DFT results

At the HSE06 level, AsTeSe₂ in P1 shows a calculated bandgap energy of 1.33 eV. At the r2SCAN level, zinc blende AlP in F4̄3m shows a calculated direct band gap of 3.89 eV. Experimentally, it has a smallest direct gap of 3.63 eV (zincblende, at zone centre, extrapolated to 0 K).